Calculated properties

We ran r2SCAN on orthorhombic calcium palladium silicide CaPdSi2 [Immm, No. 71] and found that its average Bader volume of Ca is 13.0 Å3, its average Bader volume of Pd is 21.6 Å3 and its average Bader volume of Si is 19.3 Å3.

When tetragonal InCs4SbCl12 [P4/mmm, No. 123] is calculated with r2SCAN+rVV10, the average Bader volume of Cs is 35.7 Å3, the average Bader volume of In is 13.4 Å3, the average Bader volume of Sb is 12.2 Å3 and the average Bader volume of Cl is 31.1 Å3.

When monoclinic cesium silver cadmium chloride CsAgCdCl4 [P21/m, No. 11] is calculated with r2SCAN+rVV10, the average Bader volume of Cs is 38.0 Å3, the average Bader volume of Ag is 20.8 Å3, the average Bader volume of Cd is 18.3 Å3 and the average Bader volume of Cl is 31.7 Å3.

We ran r2SCAN on orthorhombic MnCuNaSe2S [Cmcm, No. 63] and found that its average Bader volume of Na is 9.7 Å3, its average Bader volume of Cu is 12.7 Å3, its average Bader volume of Mn is 10.7 Å3, its average Bader volume of Se is 29.5 Å3 and its average Bader volume of S is 24.1 Å3.

When tetragonal intermetallic La2Cu4InGa3 [P-4m2, No. 115] is calculated with r2SCAN, the average Bader volume of La is 22.3 Å3, the average Bader volume of Cu is 17.1 Å3, the average Bader volume of In is 21.7 Å3 and the average Bader volume of Ga is 18.8 Å3.

When monoclinic PbHfAs2O8 [C2/m, No. 12] is calculated with r2SCAN, the average Bader volume of Pb is 22.6 Å3, the average Bader volume of Hf is 9.9 Å3, the average Bader volume of As is 7.9 Å3 and the average Bader volume of O is 16.3 Å3.

We ran r2SCAN+U on BaLa2Mn2O7 [I4/mmm] and found that its average Bader volume of Ba is 21.0 Å3, its average Bader volume of La is 18.2 Å3, its average Bader volume of Mn is 7.6 Å3 and its average Bader volume of O is 12.6 Å3.

When trigonal bismuth iron oxide Bi2FeO6 [P321, No. 150] is calculated with r2SCAN+U, the average Bader volume of Bi is 14.2 Å3, the average Bader volume of Fe is 7.4 Å3 and the average Bader volume of O is 13.4 Å3.

We ran r2SCAN on hexagonal intermetallic Ba2Sr3Al5Sn [P-6m2, No. 187] and found that its average Bader volume of Ba is 31.6 Å3, its average Bader volume of Sr is 21.8 Å3, its average Bader volume of Al is 28.7 Å3 and its average Bader volume of Sn is 60.9 Å3.

We ran r2SCAN on orthorhombic ytterbium platinum germanide Yb2PtGe6 [Amm2, No. 38] and found that its average Bader volume of Yb is 16.0 Å3, its average Bader volume of Pt is 23.0 Å3 and its average Bader volume of Ge is 21.1 Å3.

When monoclinic intermetallic Ba2PtAgZn [P21/m, No. 11] is calculated with r2SCAN, the average Bader volume of Ba is 32.2 Å3, the average Bader volume of Pt is 30.5 Å3, the average Bader volume of Ag is 37.1 Å3 and the average Bader volume of Zn is 20.4 Å3.

We ran r2SCAN on orthorhombic lithium yttrium zirconium oxide Li3Y3ZrO8 [C222, No. 21] and found that its average Bader volume of Li is 3.6 Å3, its average Bader volume of Y is 12.4 Å3, its average Bader volume of Zr is 10.4 Å3 and its average Bader volume of O is 17.5 Å3.

When orthorhombic intermetallic CaLa5Pt6 [Immm, No. 71] is calculated with r2SCAN, the average Bader volume of Ca is 13.8 Å3, the average Bader volume of La is 20.5 Å3 and the average Bader volume of Pt is 28.5 Å3.

We ran r2SCAN on La2TaRh3Ge4 [P-4m2] and found that its average Bader volume of La is 21.0 Å3, its average Bader volume of Ta is 17.2 Å3, its average Bader volume of Rh is 20.6 Å3 and its average Bader volume of Ge is 17.9 Å3.

When hexagonal barium indium aluminum oxide Ba2InAlO5 [P63/mmc, No. 194] is calculated with r2SCAN, the average Bader volume of Ba is 25.3 Å3, the average Bader volume of In is 11.0 Å3, the average Bader volume of Al is 3.4 Å3 and the average Bader volume of O is 15.8 Å3.

We ran r2SCAN+rVV10 on monoclinic lithium tartrate [C2, No. 5] and found that its average Bader volume of Li is 3.0 Å3, its average Bader volume of H is 3.7 Å3, its average Bader volume of C is 5.5 Å3 and its average Bader volume of O is 16.7 Å3.

When orthorhombic niobium ruthenium boride Nb2RuB2 [Immm, No. 71] is calculated with r2SCAN, the average Bader volume of Nb is 12.7 Å3, the average Bader volume of Ru is 15.7 Å3 and the average Bader volume of B is 9.3 Å3.

When orthorhombic intermetallic Co3Rh5 [Cmmm, No. 65] is calculated with r2SCAN, the average Bader volume of Co is 10.4 Å3 and the average Bader volume of Rh is 14.6 Å3.

We ran r2SCAN on tetragonal Al2GeSe [I-42d, No. 122] and found that its average Bader volume of Al is 8.7 Å3, its average Bader volume of Ge is 40.3 Å3 and its average Bader volume of Se is 37.0 Å3.

We ran r2SCAN on orthorhombic intermetallic SrFeAl4 [Pmma, No. 51] and found that its average Bader volume of Sr is 19.6 Å3, its average Bader volume of Fe is 31.5 Å3 and its average Bader volume of Al is 16.3 Å3.

When monoclinic CuSrP2O7 [P21/c, No. 14] is calculated with r2SCAN, the average Bader volume of Sr is 16.7 Å3, the average Bader volume of Cu is 10.2 Å3, the average Bader volume of P is 2.8 Å3 and the average Bader volume of O is 14.9 Å3.

We ran r2SCAN+U on trigonal actinium aluminum neptunium oxide AcAlNpO6 [P312, No. 149] and found that its average Bader volume of Al is 3.3 Å3, its average Bader volume of Ac is 22.7 Å3, its average Bader volume of Np is 14.0 Å3 and its average Bader volume of O is 15.1 Å3.

We ran r2SCAN on rhombohedral ordered Ba0.75Sr0.25Pt2 [R3m, No. 160] and found that its average Bader volume of Ba is 21.6 Å3, its average Bader volume of Sr is 16.7 Å3 and its average Bader volume of Pt is 21.2 Å3.

When C24H22FeN4O2 [P-1] is calculated with r2SCAN+rVV10, the average Bader volume of N is 14.1 Å3, the average Bader volume of H is 6.1 Å3, the average Bader volume of Fe is 10.1 Å3, the average Bader volume of C is 9.7 Å3 and the average Bader volume of O is 18.0 Å3.